With DFT-r2SCAN, we obtain for a (11-20) thin film of Pt2NiAg (about 8 Å thick, with Au for the outermost Ag) an E_vac − E_F of 4.87 eV. Calculations on the ScNiSn(110) surface in No. 216 (8.6 Å film) with vdW-DF-cx yield an E_vac − E_F of 3.83 eV. Calculations on the (110) surface of Ti2MoNi in P4/mmm (6.6 Å film) with DFT-HSE06 yield an E_vac − E_F of 4.29 eV. With DFT-HSE06, we obtain for the AgSbSe3(100) surface in No. 12 (20.4 Å film) an E_vac − E_F of 5.42 eV. Calculations on the Ag6Cu(11-20) surface in No. 148 (11.2 Å film) with vdW-DF2 yield an E_vac − E_F of 4.36 eV. With DFT-PBEsol, we obtain for the (010) surface of Ca6IrAg5 in Cmmm (7.6 Å film) an E_vac − E_F of 3.19 eV. Calculations on the Ti3Nb2Ru5(110) surface in No. 123 (4.3 Å film) with SOGGA yield an E_vac − E_F of 4.35 eV. Calculations on the Nb4CoAs(101) surface in No. 124 (7.8 Å film) with WC yield an E_vac − E_F of 4.14 eV. With DFT-PBEsol, we obtain for the V8W(101) surface in No. 139 (11.3 Å film) an E_vac − E_F of 3.96 eV. Calculations on the (100) surface of LaNiAs2 in P4/nmm (4.0 Å film) with DFT-HSE06 (remark: doubtful) yield an E_vac − E_F of 4.31 eV. With SG4, we obtain for the TaNiB(001) surface in No. 63 (9.1 Å film) an E_vac − E_F of 4.36 eV. Calculations on a freestanding sheet of HfTaS2Se2 in No. 12 (1 layer) with HSE06+D3(BJ) (remark: doubtful) yield an E_vac − E_F of 5.02 eV.